Within HSE06, BaCaMg4Bi4 in P2/m is found to have a computed smallest valence-to-conduction band separation at the same k-point of 0.95 eV.

Within HSE06, TiCdCs2Se4 in No. 15 is found to have a computed smallest valence-to-conduction band separation at the same k-point of 2.33 eV.

SnBaN2 in No. 194 was studied in HSE06, where its computed smallest valence-to-conduction band separation at the same k-point equals 1.80 eV.

Within HSE06, BaLi4Sb2 in No. 166 is found to have a computed smallest valence-to-conduction band separation at the same k-point of 1.69 eV.

Within HSE06, ScOI (scandium oxyiodide) in No. 166 is found to have a computed smallest valence-to-conduction band separation at the same k-point of 2.83 eV.

V3Sc2K3O12 in No. 15 was studied in HSE06, where its computed smallest valence-to-conduction band separation at the same k-point equals 4.96 eV.

B1 lithium chloride was studied in HSE06, where its computed smallest valence-to-conduction band separation at the same k-point equals 7.78 eV. In experiments on LiCl (Fm-3m), the band gap is 9.4 eV (NaCl structure).

Within HSE06, InBF4 (indium(I) tetrafluoroborate) in No. 63 is found to have a computed smallest valence-to-conduction band separation at the same k-point of 5.46 eV.